Calculated properties

Within r²SCAN, a (10-11)-oriented Li2AgGa2 surface (R-3m) is found to have a vacuum work function of 3.3 eV.